- an isolated pair of neutral Ni and Pt atoms, lowest electronic state found, spin-unrestricted: scalar-relativistic r2SCAN ⟨S²⟩ value at R = 0.8 Å 0.00, ⟨S²⟩ value at R = 0.9 Å 0.00, ⟨S²⟩ value at R = 1 Å 0.00, ⟨S²⟩ value at R = 1.1 Å 2.01, ⟨S²⟩ value at R = 1.2 Å 2.01, ⟨S²⟩ value at R = 1.3 Å 2.01
- two-atom system of uncharged O and Ir in free space, lowest-energy spin-unrestricted solution found: scalar-relativistic r2SCAN ⟨S²⟩ value at R = 0.2 Å 0.76, ⟨S²⟩ value at R = 0.25 Å 0.76, ⟨S²⟩ value at R = 0.3 Å 0.76, ⟨S²⟩ value at R = 0.35 Å 3.75, ⟨S²⟩ value at R = 0.4 Å 3.76, ⟨S²⟩ value at R = 0.45 Å 3.76
- two-atom system of uncharged Al and Zr in free space, lowest-energy spin-unrestricted solution found: scalar-relativistic r2SCAN ⟨S²⟩ value at R = 1.1 Å 3.82, ⟨S²⟩ value at R = 1.2 Å 0.77, ⟨S²⟩ value at R = 1.3 Å 0.77, ⟨S²⟩ value at R = 1.4 Å 0.77, ⟨S²⟩ value at R = 1.5 Å 0.77, ⟨S²⟩ value at R = 1.6 Å 0.77
- two-atom system of uncharged Mg and Ca in free space, lowest-energy spin-unrestricted solution found: scalar-relativistic r2SCAN ⟨S²⟩ value at R = 0.9 Å 1.00, ⟨S²⟩ value at R = 1 Å 1.00, ⟨S²⟩ value at R = 1.1 Å 2.08, ⟨S²⟩ value at R = 1.2 Å 2.02, ⟨S²⟩ value at R = 1.3 Å 2.03, ⟨S²⟩ value at R = 1.4 Å 2.03
- an isolated pair of neutral Co and Lu atoms, lowest electronic state found, spin-unrestricted: scalar-relativistic r2SCAN ⟨S²⟩ value at R = 0.3 Å 1.43, ⟨S²⟩ value at R = 0.35 Å 6.01, ⟨S²⟩ value at R = 0.4 Å 6.01, ⟨S²⟩ value at R = 0.45 Å 2.04, ⟨S²⟩ value at R = 0.5 Å 2.01, ⟨S²⟩ value at R = 0.6 Å 2.02
- two-atom system of uncharged Pd and La in free space, lowest-energy spin-unrestricted solution found: scalar-relativistic r2SCAN ⟨S²⟩ value at R = 0.35 Å 0.76, ⟨S²⟩ value at R = 0.4 Å 0.76, ⟨S²⟩ value at R = 0.45 Å 3.75, ⟨S²⟩ value at R = 0.5 Å 3.76, ⟨S²⟩ value at R = 0.6 Å 8.76, ⟨S²⟩ value at R = 0.7 Å 3.76
- an isolated pair of neutral He and Hf atoms, lowest electronic state found, spin-unrestricted: scalar-relativistic r2SCAN ⟨S²⟩ value at R = 2.4 Å 2.12, ⟨S²⟩ value at R = 2.6 Å 2.13, ⟨S²⟩ value at R = 2.8 Å 2.13, ⟨S²⟩ value at R = 3 Å 2.02, ⟨S²⟩ value at R = 3.25 Å 2.02
- two-atom system of uncharged C and Ge in free space, lowest-energy spin-unrestricted solution found: scalar-relativistic r2SCAN ⟨S²⟩ value at R = 0.4 Å 0.00, ⟨S²⟩ value at R = 0.45 Å 0.00, ⟨S²⟩ value at R = 0.5 Å 0.00, ⟨S²⟩ value at R = 0.6 Å 0.00, ⟨S²⟩ value at R = 0.7 Å 0.00, ⟨S²⟩ value at R = 0.8 Å 0.00
- an isolated pair of neutral V and Pb atoms, lowest electronic state found, spin-unrestricted: scalar-relativistic r2SCAN ⟨S²⟩ value at R = 0.3 Å 0.75, ⟨S²⟩ value at R = 0.35 Å 0.75, ⟨S²⟩ value at R = 0.4 Å 0.76, ⟨S²⟩ value at R = 0.45 Å 0.76, ⟨S²⟩ value at R = 0.5 Å 0.76, ⟨S²⟩ value at R = 0.6 Å 0.76
- two-atom system of uncharged Ar and Ca in free space, lowest-energy spin-unrestricted solution found: scalar-relativistic r2SCAN ⟨S²⟩ value at R = 0.2 Å 2.25, ⟨S²⟩ value at R = 0.25 Å 2.00, ⟨S²⟩ value at R = 0.3 Å 2.00, ⟨S²⟩ value at R = 0.35 Å 0.00, ⟨S²⟩ value at R = 0.4 Å 0.00, ⟨S²⟩ value at R = 0.45 Å 0.00
- two-atom system of uncharged Mg and W in free space, lowest-energy spin-unrestricted solution found: scalar-relativistic r2SCAN ⟨S²⟩ value at R = 1.2 Å 2.16, ⟨S²⟩ value at R = 1.3 Å 2.18, ⟨S²⟩ value at R = 1.4 Å 2.21, ⟨S²⟩ value at R = 1.5 Å 2.26, ⟨S²⟩ value at R = 1.6 Å 2.29, ⟨S²⟩ value at R = 1.8 Å 12.02
- two-atom system of uncharged Xe and Pb in free space, lowest-energy spin-unrestricted solution found: scalar-relativistic r2SCAN ⟨S²⟩ value at R = 0.9 Å 2.02, ⟨S²⟩ value at R = 1 Å 2.02, ⟨S²⟩ value at R = 1.1 Å 2.02, ⟨S²⟩ value at R = 1.2 Å 2.02, ⟨S²⟩ value at R = 1.3 Å 2.01, ⟨S²⟩ value at R = 1.4 Å 2.01